First-principles data

| Formula | Space group | System | Method | Remark | Result |
|---|---|---|---|---|---|
| rhombohedral GaZnPS | R3m | - | r²SCAN | without LO-TO splitting | highest phonon wavenumber at q = 0 (without LO–TO splitting) 375 1/cm |
| Ba2Sr3Pd | Immm | -2.4% biaxial strain in the (001) plane, other dimensions held | r²SCAN | without LO-TO splitting | highest phonon wavenumber at q = 0 (without LO–TO splitting) 153 1/cm |
| MgZn3Se4 | P-43m | - | LDA | - | hole effective mass (harmonic mean over directions) 0.256 m_e |
| alpha-tungsten | - | uniaxial strain ε = +2.25% along [110] | OFR2 | doubtful | ΔE vs. the undeformed cell 8.703 meV/atom |
| rhombohedral In2Te | R-3m | - | LDA | - | atomic volume 28.6 Å³ per atom |
| cubic SnCoMn2 | F-43m | +2% isotropic strain within the (111) plane | r²SCAN | - | N(E) within ~0.2 eV of EF 0.185 states/eV per atom; Fermi-surface average of vF 9.080 10⁵ m/s; ΔE vs. the undeformed cell 9.413 meV/atom; mean biaxial stress (tension positive) 5.038 GPa |
| monoclinic Mg3RbKGeP4 | P2 | uniaxial strain ε = -1.2% along [001] | HSE06 | - | calculated band-gap energy 1.61 eV |
| orthorhombic TiNaKRbOF5 | Imm2 | - | AM05 | - | atomic volume 15.4 Å³ per atom |
| LaScPt2Zn | F222 | - | HSE06 | - | calculated band-gap energy 0.00 eV |
| orthorhombic Cu3IrRh2 | Amm2 | - | PBEsol | - | atomic volume 12.7 Å³ per atom |
| orthorhombic Rb2P2SO5 | Imm2 | - | SevenNet-l3i5 (machine-learned potential) | - | E_form -1.89 eV atom⁻¹ |
| rhombohedral In4ZnP4S | R3m | - | HSE06 | - | calculated band-gap energy 1.36 eV |
| orthorhombic strontium peroxide (SrO2) | Cmcm | at the lattice parameters of CaO2 | PBEsol | - | average nearest-neighbor distance 1.762 Å; mean bond length between the Sr site and its 8 nearest neighbours 2.385 Å |
| Sr2CaAl | P4/mmm | - | r²SCAN | - | bulk resistivity at room temperature 34.1 μΩ·cm |
| orthorhombic Mg4SSe2Te | Pmm2 | - | HISS | - | Debye temperature from elastic constants 260.5 K |
| Ca2NI | P63/mmc | at 1 GPa | r²SCAN | - | relative change in volume ΔV/V0 -1.734 % |
| tetragonal InAcSrO4 | I4mm | - | HLE16 | doubtful | hole effective mass (harmonic mean over directions) 2.475 m_e |
| rhombohedral Ti3C2 | R3m | - | PET-OMAD-S (machine-learned potential) | - | atomic volume 11.8 Å³ per atom |
| cubic AlNiGe | F-43m | uniaxial strain ε = +0.8% along [110] | HSEsol | without LO-TO splitting | highest phonon wavenumber at q = 0 (without LO–TO splitting) 302 1/cm |
| monoclinic Cu3PtRh2 | Pm | - | r2SCAN+SOC | - | N(E) within ~0.4 eV of EF 1.025 states/eV per atom |
| CsRbH2Br4 | I422 | - | vdW-DF3-opt2 | without LO-TO splitting | highest phonon wavenumber at q = 0 (without LO–TO splitting) 906 1/cm |
| Sr2MnZnO2S2 | Cm | - | r²SCAN | - | effective mass of electrons 0.30 m_e |
| trigonal cesium hexafluorohafnate (Cs2HfF6) | P-3m1 | - | vdW-DF-C09 | - | calculated minimum direct band gap 7.473 eV |
| tetragonal zinc tin phosphide (ZnSnP2) | P-4m2 | -2% isotropic strain within the (001) plane | MACE-MPA-0 (machine-learned potential) | - | atomic volume 22.9 Å³ per atom |